First-principles data

[r2SCAN] Al3 Sc2 Zr3 (No. 6): magnetic moment = 0.00 μ_B/atom
[r2SCAN+U] SrCoF4 (Ama2): magnetic moment = 0.00 μ_B/atom
[r2SCAN+rVV10] Tl3Cu2SnBr9 (P-3m1): magnetic moment = 0.02 μ_B/atom
[r2SCAN+U] Magnéli phase Ti9O17: magnetic moment = 0.00 μ_B/atom
[r2SCAN+rVV10] Am1 At2 Se2 (No. 2): magnetic moment = 0.00 μ_B/atom
[r2SCAN] B14 Fe1 Y1 (No. 74): magnetic moment = 0.00 μ_B/atom
[r2SCAN] Am2 Br1 F4 (No. 166): magnetic moment = 1.86 μ_B/atom
[r2SCAN+U+rVV10] Cl12 Cu5 Fe1 (No. 2): magnetic moment = 0.00 μ_B/atom
[r2SCAN+rVV10] C13H14CoN2O8S2 (P-1): magnetic moment = 0.07 μ_B/atom
[r2SCAN+rVV10] Br6 Cd1 Cs1 Ru1 (No. 5): magnetic moment = 0.11 μ_B/atom
[r2SCAN] Fe3 Ge1 Mg2 (No. 194): magnetic moment = 0.00 μ_B/atom
[r2SCAN] Ag1 Hf1 Sc4 (No. 123): magnetic moment = 0.00 μ_B/atom
[r2SCAN+U] La2NiO4 (P42/ncm): magnetic moment = 0.00 μ_B/atom
[r2SCAN] Cr1 V3 W2 (No. 65): magnetic moment = 0.00 μ_B/atom
[r2SCAN] Ti5Al2Sn (I4/mmm): magnetic moment = 0.00 μ_B/atom
[r2SCAN] Ni4 Pd1 Pt4 (No. 139): magnetic moment = 0.60 μ_B/atom